Calculated properties

Task: estimate the DFT-PBEsol result for antisite disorder in Co2Si (Pnma) (long-range order parameter 0.51, where 1 is ordered and 0 random, begun with parallel moments) (remark: a cell changed shape, which a film might not allow).
Answer: shortest distance from Si to the nearest Si 2.35 Å, shortest distance from Si to the nearest Co 2.18 Å and shortest distance from Co to the nearest Co 2.30 Å